formula	symmetry	case	theory	remark	result
non-crystalline In–Ga–Zn oxide with [In]:[Ga]:[Zn] = 5:1:3	-	In atom (neighbours O at 2.07, 2.09, 2.11, 2.20 and 2.23 Å; nearest metal In at 3.21 Å; 5.32 Å from the defect) at an O vacancy holding one H (charge 0; as H on metal; the missing O was bonded to 2 In and 2 Zn; nearest metals Zn at 2.0 Å, In at 2.1 Å, In at 2.1 Å, Zn at 3.2 Å and Zn at 3.5 Å)	DFT (r2SCAN)	not checked against measurements; a learned potential made the glass; it may ionize in a larger cell; this method's Ga and In couplings were 30 to 70% too small in two measured radicals; the isotropic part lacks core polarization; this form is never the stable one in HSE06	isotropic ¹¹⁵In hyperfine coupling 91.0 MHz; principal ¹¹⁵In hyperfine value (smallest in size) 88.4 MHz; principal ¹¹⁵In hyperfine value (middle in size) 88.9 MHz; principal ¹¹⁵In hyperfine value (largest in size) 95.7 MHz
InGaZnO4 in the amorphous state	-	reaction Ga-O + HBr → Ga-Br + H-O of one molecule with one Ga-O bond, typical 1.89 Å bond, attacked Ga [5 O], leaving O [2 Ga, 1 Zn, 1 In, 97°, 99° and 136° to the bond]	rev-vdW-DF2 on r2SCAN+rVV10 geometries	the same calculation in r2SCAN+rVV10 missed its lab check on reaction energies; a learned potential made the glass; other bonds change too; the search is unsure in glasses with a metal; the molecule falls apart with no barrier; the attacked bond doesn't fully break; includes a lasting rearrangement of the glass	reaction energy (from the free gas and the empty glass, negative if favourable) 1.24 eV
adsorbate-free Ta(110)	-	C atom (bonded to 3 H and Si; one of 3 alike) of intact adsorbed SiMe3(NMe2), at a coverage of 0.81/nm²	r2SCAN ΔSCF on r2SCAN+rVV10 geometries	its lab check passed, but had no case like this; the hole is probably overscreened in this small cell; a charge-transfer final state, so the main line may lie higher	core-level C 1s binding energy (from the Fermi level, calibrated to one measured line) 285.31 eV
gas-phase oxygen transfer Cu(hfac) + N2O → CuO(hfac) + N2	-	hfac: hexafluoroacetylacetonate	r2SCAN-D4 on a saddle from the learned potential OrbMol-v2	not checked against measurements; DFT didn't confirm this saddle; a far lower saddle may exist	transition-state electronic energy relative to the separated reactants (triplet path, step 1 of 2) 95.8 kJ/mol
amorphous indium zinc oxide with an atomic In:Zn ratio of 1:2	-	O atom (neighbours Zn at 1.97 Å (which has 4 O), Zn at 2.01 Å (4 O), In at 2.09 Å (5 O), In at 2.24 Å (5 O); 2.53 Å from the defect) at an O vacancy with one H 2.4 Å away (charge -1; as H on metal; the missing O was bonded to 2 In and 2 Zn; the metals nearest to the vacant site are In at 1.8 Å, Zn at 2.2 Å, In at 2.4 Å, Zn at 2.4 Å and Zn at 3.5 Å)	DFT (r2SCAN)	such values missed their lab check; a learned potential made the glass; it may ionize in a larger cell; metals trap two of the electrons, and in HSE06 such forms are almost never as stable as charge +1	quadrupole coupling C_Q of ¹⁷O 1.39 MHz; field-gradient asymmetry η 0.12
O vacancy in the interfacial region between Al2O3 and the In-terminated InAs(001) substrate	-	3.2 Å into the amorphous Al2O3 from interface 2, the lower cation-terminated (001) face of InAs against Al2O3, at a site bonded to 3 Al	DFT (r2SCAN)	one site in one model; one charge is only metastable; a nearby site is lower; a lower state of another sort isn't counted; the same calculation in HSE06 missed its lab check	transition level above valence band of InAs (+1/0) 0.57 eV
atomic I adsorbed on Co/Si-terminated CoSi(100) precovered with 3.2 Me-amd per nm²	-	1.56 nm² cell, Me-amd: N,N'-dimethylacetamidinate	rev-vdW-DF2	the layer has a lower arrangement that the search missed	net Bader charge on the adsorbate -0.44 e; work function change on adsorption 0.35 eV; highest harmonic wavenumber of the adsorbate 95 cm-1
Ti3AlC(001)/a-HfO2/Ti3AlC(001) MIM structure	-	Al atom (bonded to 1 C at 2.17 Å, 5 Ti at 2.90 to 3.06 Å and 1 Hf at 3.33 Å; bonded to the added C; in the electrode's outer plane) at C on O's site (0.4 Å outside the electrode's outer plane) in a stack	r2SCAN ΔSCF	atoms' shifts narrowly missed their lab check; one small model of the interface; includes a wider rearrangement of the stack; atoms move off their sites; the stack's own moments are left out; the frozen core made Al's shifts 12% off in test molecules	core-level Al 2p binding-energy shift (relative to the mean line inside the electrode without the defect) 0.45 eV
free-standing monolayer h-BN with a Stone-Wales defect and one adsorbed Hf atom	-	at the saddle point for penetration through the sheet	r2SCAN+rVV10	the atom heals the defect	deformation energy of the sheet 0.20 eV
the reaction BH2OC(CF3)(CHC(CF3)(O))* → BHOC(CF3)(CHC(CF3)(O))* + H* on Ir(100)	-	-	r2SCAN+rVV10//rev-vdW-DF2	the same calculation in rev-vdW-DF2 missed its lab check	energy of the transition state relative to the gas-phase reactant -2.46 eV
(Ga, Y) co-doped layered hexagonal AlN with 12.5% Ga and 12.5% Y on the cation sites, layers held flat	-	unstressed, disorder represented by a single Al36Ga6Y6N48 quasirandom cell	r2SCAN+rVV10	-	effective coordination number of Al 4.4; mean bond length of Al 1.955 Å; effective coordination number of Y 4.8; mean bond length of Y 2.211 Å; effective coordination number of Ga 4.5; mean bond length of Ga 2.020 Å
amorphous In-Ga oxide (In:Ga = 1:2)	-	Ga atom (bonded to 4 O; to 5 O without the defect; 2.34 Å from the defect) at an O vacancy holding one H (charge -1; as H on metal; the missing O was bonded to 2 In and 2 Ga; nearest metals In at 1.8 Å, Ga at 2.0 Å, In at 2.1 Å, Ga at 2.5 Å and Ga at 3.7 Å)	LAK on r2SCAN geometries	such values missed their lab check; a learned potential made the glass; metals trap two of the electrons, and in HSE06 such forms are almost never as stable as charge +1	quadrupole coupling C_Q of ⁷¹Ga 21.8 MHz
CHCCHC(ads) → CHCCH(ads) + C(ads) on Rh(100)	-	-	r2SCAN+rVV10//rev-vdW-DF2	not checked against measurements	reaction energy (each species adsorbed separately) -0.46 eV
wurtzite aluminum nitride	-	Li-Zn pair (Li_Al–Zn_Al), charge 0, spin 3/2, about Cs symmetry, nucleus: N with 3 Al at 1.86 to 1.87 Å and 1 Li at 2.02 Å, 3.29 Å from the atom with the most spin	hybrid DFT (HSE06)	-	principal ¹⁴N hyperfine value (smallest in size) 2.80 MHz; principal ¹⁴N hyperfine value (middle in size) 3.09 MHz; principal ¹⁴N hyperfine value (largest in size) 9.75 MHz; core-polarization part of the isotropic ¹⁴N hyperfine coupling -3.04 MHz
thermal (non-plasma) ALD of TiSi2 on the Si/Ti-terminated C54-TiSi2(131) surface (lattice axes a < b < c), Ti(C6H6)2 first, then Si2H6	-	doses: 10 Pa for 2 s then 100 Pa for 10 s, with 5 s purges	a mean-field microkinetic model on rev-vdW-DF2 (worse than guessing on published processes)	this model missed its lab check; the model has no sink for the precursor's carbon, so any that stays limits growth; saturation is unsure, as dense layers rebuild the surface; no growth of TiSi2, with solid SiC favoured; that may be false, as this functional puts deposition too far uphill	net Si growth per cycle (400 °C) 0.00 atoms/nm²; net Ti growth per cycle (400 °C) 0.00 atoms/nm²
non-crystalline In–Ga–Zn oxide with [In]:[Ga]:[Zn] = 2:3:1	-	O atom (neighbours Ga at 1.83 Å (which has 4 O), Ga at 1.87 Å (4 O), In at 2.20 Å (6 O); 3.54 Å from the defect) at interstitial H (charge -1; as H on metal; nearest metals Zn at 1.6 Å, Zn at 1.8 Å, In at 2.6 Å, Ga at 3.1 Å and Ga at 3.4 Å)	DFT (r2SCAN)	not checked against measurements; a learned potential made the glass; usually not the lowest form at this charge; includes a lasting rearrangement of the glass; without the cell's charged background, about 0.2 eV higher per unit of positive charge; with the core hole its sign may differ	initial-state O 1s binding-energy shift (relative to its element's mean in the defect-free film) 0.22 eV; initial-state O 1s binding-energy shift (relative to the same atom without the defect) -0.55 eV
non-crystalline In–Ga–Zn oxide with [In]:[Ga]:[Zn] = 2:1:2	-	O atom (bonded to 2 In and 2 Zn; 2.66 Å from the defect) at an O vacancy holding one H (charge +1; as H on metal; the missing O was bonded to 2 In and 1 Zn; nearest metals In at 2.1 Å, Zn at 2.5 Å, Zn at 2.6 Å, In at 2.7 Å and Zn at 3.2 Å)	DFT (r2SCAN)	not checked against measurements; a learned potential made the glass; without the cell's charged background, about 0.2 eV higher per unit of positive charge; with the core hole its sign may differ	initial-state O 1s binding-energy shift (relative to its element's mean in the defect-free film) 0.07 eV; initial-state O 1s binding-energy shift (relative to the same atom without the defect) 0.23 eV
layered hexagonal (held flat) GaN with Li on 4.17% of the cation sites and Ti on 8.33% of the cation sites	-	stress-free, one quasi-random Ga42Ti4Li2N48 cell	DFT (r2SCAN)	not checked against measurements	lattice constant a 3.322 Å; lattice constant c 4.669 Å
amorphous indium gallium oxide with an atomic In:Ga ratio of 3:1	-	O atom (bonded to 3 In and 1 Ga; 3.83 Å from the defect) at interstitial H (charge +1; as a hydroxyl; nearest metals In at 2.7 Å, In at 2.7 Å, In at 2.8 Å, In at 2.9 Å and In at 3.0 Å)	DFT (r2SCAN)	such values missed their lab check; a learned potential made the glass; includes a lasting rearrangement of the glass; the sign means little, as η is near 1	quadrupole coupling C_Q of ¹⁷O -2.79 MHz; field-gradient asymmetry η 0.99
monoclinic hafnium oxide	-	Sc-Cu pair (Sc_Hf–Cu_i), charge +1, spin 1/2, about C1 symmetry, nucleus: Cu with 4 O at 1.90 to 1.93 Å, 1 Sc at 2.51 Å and 1 Hf at 2.59 Å, part of the defect and with the most spin	r2SCAN on HSE06 geometries	-	net spin on the atom (in its Voronoi cell) 0.577 electrons
4H-SiC	P63mc	N on C's site next to Si on C's site, 4H polytype, charge 0, spin 1/2, on the hexagonal site of C and the quasi-cubic site of C, about Cs symmetry, nucleus: N with 4 Si at 1.88 to 1.91 Å, part of the defect, 1.91 Å from the atom with the most spin	hybrid DFT (HSE06)	this charge is never the stable one	net p spin on the atom (in its PAW sphere) 0.012 electrons
aqueous cleavage of the Si-Sb bond of Si(OH)3-SbH2 (a cluster model of antimony-doped silicon) by HF	-	3 additional explicit H₂O, etchant at 1 mol L⁻¹, associative reaction path	ωB97M-V/C-PCM//B3LYP-D4	this method missed its lab check; the change with temperature is unreliable	log10 of the Eyring rate per bond in s⁻¹ (80 °C, 1 mol/L of etchant) 1.5
adsorbate-free Mo(110)	-	surface Mo atom (bonded to 10 Mo, and to Cl of the adsorbate; level with the adsorbate-free surface's top heavy atom; one of 3 alike) beside reacted SiH3Cl (split into SiH2 (on Mo), H (on Mo) and Cl (on Mo)), at a coverage of 0.89/nm²	r2SCAN ΔSCF on r2SCAN+rVV10 geometries	its lab check passed, but had no case like this; other products may be lower	core-level Mo 3d5/2 binding energy (from the Fermi level, calibrated to one measured line) 227.73 eV; core-level Mo 3d5/2 binding-energy shift (relative to the substrate's own line) -0.17 eV; initial-state part of the Mo 3d5/2 shift (relative to the substrate's own line) 0.00 eV; final-state (screening) part of the Mo 3d5/2 shift (relative to the substrate's own line) -0.17 eV
gaseous PH(iPr)	-	name: hydrido(isopropyl)phosphorus	binary-encounter-Bethe (BEB) theory on G0W0 levels//ωB97X-D3(BJ)	this method missed its lab check	peak total electron-impact ionization cross section 13.2 Å²